DFT results

r2SCAN meta-GGA run on Ru5Hf2B2Sb in P4/mbm finished: Sb 5s orbital occupancy per atom = 1.3, mean energy of the filled antimony 5s states measured from the Fermi level = -11.13 eV, Sb 5p orbital occupancy per atom = 3.1, mean energy of the filled antimony 5p states measured from the Fermi level = -4.93 eV
r2SCAN meta-GGA run on Li3Tl in Fm-3m finished: average Bader charge of Li = 0.84 e, average Bader charge of Tl = -2.53 e
r2SCAN meta-GGA run on CdAsP in I212121 finished: bandgap pressure coefficient αP = 20.4 meV/GPa, computed derivative of the band gap with respect to ln V = -0.94 eV, computed volume deformation potential of the minimum direct band gap = -1.36 eV, incompressibility K = 45.9 GPa
r2SCAN meta-GGA run on TiAuS2 in P63/mmc finished: atomic volume = 19 Å^3/atom
r2SCAN meta-GGA run on Ca2LaScS4 in P2/m finished: ⟨V_Bader⟩(Ca) = 13.3 Å3, ⟨V_Bader⟩(La) = 21.3 Å3, ⟨V_Bader⟩(Sc) = 12.1 Å3, ⟨V_Bader⟩(S) = 29.6 Å3
r2SCAN+U run on MnBi2F12 in P1 finished: stiffness coefficient c45 = 5.6 GPa, stiffness coefficient c46 = -0.1 GPa, stiffness coefficient c56 = 11.6 GPa
r2SCAN meta-GGA run on TiNa2Te3O12 in C2/m finished: electron DOS effective mass = 0.54 m₀, conduction band effective density of states Nc at 300 K = 1e+19 per cm³, energy separation between the two lowest conduction bands = 1.62 eV, mh* = 2.6 m₀, density of states effective mass of holes = 7.6 m₀, hole effective density of states (Nv) at 300 K = 5.2e+20 per cm³
r2SCAN meta-GGA run on ZrHf2N in Pnna (remark: metallic, and in good metals electrons carry most of the heat) finished: bulk modulus divided by modulus of rigidity = 1.55, longitudinal sound velocity vL = 5.02 km s⁻¹, transverse speed of sound = 2.96 km s⁻¹, average acoustic velocity = 3.28 km s⁻¹, Debye temperature TD = 374 K, lower limit of lattice thermal conductivity = 0.90 W/m·K
r2SCAN meta-GGA run on Ti5TaIr2 in P-4m2, 193Ir Mössbauer spectrum finished: Ir isomer shift relative to Ir metal = 1.94 mm/s
r2SCAN meta-GGA run on LaYCu4 in Immm finished: reflectance (λ = 450 nm) = 42 %, reflectance (λ = 550 nm) = 64 %, reflectance (λ = 633 nm) = 76 %, reflectance (λ = 650 nm) = 77 %
r2SCAN+U+rVV10 run on MoCs2I5Br in I4mm finished: EFG tensor eigenvalue Vzz for Cs = 2.09 ×10²¹ V/m², EFG asymmetry parameter η at the Cs site = 0.92, Cs quadrupolar coupling constant CQ (absolute value) = 0.173 MHz, highest ν_NQR(Cs) = 0.034 MHz, EFG tensor eigenvalue Vzz for Mo = -4.38 ×10²¹ V/m², EFG asymmetry parameter η at the Mo site = 0.00
r2SCAN with spin–orbit coupling run on C7H5BrO2 in C2/c finished: valence-band spin-splitting energy = 0.00 meV, valence-band spin-splitting coefficient α = 0.00 eV Å, spin-splitting energy ΔE (CB) = 0.00 meV, k-linear conduction-band spin-splitting coefficient = 0.00 eV Å
r2SCAN meta-GGA run on Al8NiHf2 in P4/mmm finished: EFG tensor eigenvalue Vzz for Hf = -3.30 ×10²¹ V/m², EFG asymmetry parameter η at the Hf site = 0.00, Hf quadrupolar coupling constant CQ (absolute value) = 269 MHz, highest ν_NQR(Hf) = 57.5 MHz, EFG tensor eigenvalue Vzz for Ni = 2.21 ×10²¹ V/m², EFG asymmetry parameter η at the Ni site = 0.00
r2SCAN+U run on WRhCr2O8 in Cmmm finished: electron DOS effective mass = 5.4 m₀, conduction band effective density of states Nc at 300 K = 3.2e+20 per cm³, energy separation to the next conduction band of the same spin = 0.52 eV, mh* = 2.4 m₀, density of states effective mass of holes = 2.4 m₀, hole effective density of states (Nv) at 300 K = 9.5e+19 per cm³
r2SCAN+U+rVV10 run on MnFeCl5 in C2/c finished: Mn 3d orbital occupancy per atom = 5.2, occupied Mn 3d band centre relative to the VBM = -3.36 eV, Fe 3d orbital occupancy per atom = 5.9, occupied Fe 3d band centre relative to the VBM = -6.47 eV, Cl 3p orbital occupancy per atom = 5.6, occupied Cl 3p band centre relative to the VBM = -2.81 eV
r2SCAN+rVV10 run on Ba2Ag3SnSb4 in P-4m2 finished: density of electronic states at εF = 0.20 per eV per atom
r2SCAN+rVV10 run on C15H20Cl2N2Ru in P-1 finished: atomic volume = 9 Å^3/atom
r2SCAN+rVV10 run on C2H8Cl2MnN4O2 in Iba2 finished: E_hull = 25 meV atom⁻¹, atomization energy per atom = 4.20 eV atom⁻¹, mass density = 2.04 g cm⁻³
r2SCAN+rVV10 run on Y8SiAs3Te4 in R-3m finished: imaginary part of the dielectric constant due to interband transitions at 3 eV = 8.1, imaginary part of the dielectric constant due to interband transitions at 5 eV = 10
r2SCAN+rVV10 shifted to the HSE06 gap run on BaGe2Br6 in C2/m finished: principal refractive index at 589 nm (26° from a) = 2.08, 589 nm refractive index for polarization 58° off the c-axis = 2.18, nb(589 nm) = 3.10
r2SCAN meta-GGA run on Sn3AlBa3 in C2/m finished: EFG tensor eigenvalue Vzz for Al = -0.54 ×10²¹ V/m², EFG asymmetry parameter η at the Al site = 0.10, Al quadrupolar coupling constant CQ (absolute value) = 1.90 MHz, highest ν_NQR(Al) = 0.569 MHz
r2SCAN meta-GGA run on HgSrCsF6 in Imma finished: Hg spin moment magnitude (with SOC) = 0.32 μB
r2SCAN meta-GGA run on Sc4P2Se in R-3m finished: Sc 3d orbital occupancy per atom = 1.8, mean energy of the filled scandium 3d states measured from the Fermi level = -2.49 eV, P 3p orbital occupancy per atom = 4.1, mean energy of the filled phosphorus 3p states measured from the Fermi level = -3.40 eV, Se 4p orbital occupancy per atom = 4.8, mean energy of the filled selenium 4p states measured from the Fermi level = -4.54 eV
r2SCAN+rVV10 run on Hf2CrNa2Te6 in C2/m finished: Cr quadrupolar coupling constant CQ (absolute value) = 17.9 MHz, highest ν_NQR(Cr) = 9.02 MHz, EFG tensor eigenvalue Vzz for Hf = -5.76 ×10²¹ V/m², EFG asymmetry parameter η at the Hf site = 0.53, Hf quadrupolar coupling constant CQ (absolute value) = 470 MHz, highest ν_NQR(Hf) = 97.8 MHz